{"formula": "As5 In4 Sb1", "sg": "Imm2", "xc": "SG4", "calculated band gap [eV]": 0.00}
{"formula": "CsRbSbF5", "sg": "Amm2", "xc": "DFT (r2SCAN)", "mean atomic volume [Å3/atom]": 20.2}
{"formula": "Al2 Ni4 Y1 Zr1", "sg": "P-6m2", "xc": "hybrid DFT (HSE06)", "formation energy from the elements [eV atom⁻¹]": -0.63}
{"formula": "In2 Nb2 Ni1 Pd1 Zn2", "sg": "P-4m2", "xc": "BEEF-vdW", "mean atomic volume [Å3/atom]": 17.0}
{"formula": "F", "sg": "C2/m", "case": "under an applied pressure of 4.5 GPa", "xc": "PBEsol+D3(BJ)", "mean atomic volume [Å3/atom]": 11.0}
{"formula": "Pt2Cu3", "sg": "R-3m", "case": "-2.4% biaxial strain in the (0001) plane", "xc": "vdW-DF-C09", "N(E) within ~0.2 eV of EF [states/eV per atom]": 0.339, "elastic strain energy [meV/atom]": 21.86, "half-trace of the in-plane stress tensor (compression negative) [GPa]": -12.12}
{"formula": "Ge1 Si3 Sn4", "sg": "Pmm2", "xc": "r²SCAN+SOC", "remark": "doubtful: so small a gap may close between the k-points", "calculated band gap [eV]": 0.04}
{"formula": "CoCuSn2", "sg": "P-3m1", "xc": "HSE03+SOC", "N(E) within ~0.2 eV of EF [states/eV per atom]": 0.473, "mean Fermi speed [10⁵ m/s]": 7.577}
{"formula": "Br1 H2 La1", "sg": "R-3m", "xc": "M06", "calculated lowest direct band-gap energy E_dir [eV]": 4.489}
{"formula": "Ag3 Se4 V1", "sg": "P-43m", "xc": "DD-PBE0", "calculated band gap [eV]": 1.72}
{"formula": "Al1 Zn1 Zr2", "sg": "I4/mmm", "xc": "DFT-PBEsol", "incompressibility [GPa]": 110}
{"formula": "Mg5 Se1 Te4", "sg": "I-4m2", "xc": "PBEsol+D3(BJ)", "elastic stiffness constant C13 [GPa]": 37.34, "elastic stiffness constant C33 [GPa]": 47.77, "elastic stiffness constant C44 [GPa]": 17.26, "isotropic Poisson ratio (VRH)": 0.369, "polycrystalline longitudinal sound velocity [km/s]": 3.923, "aggregate shear-wave velocity VS [km/s]": 1.790}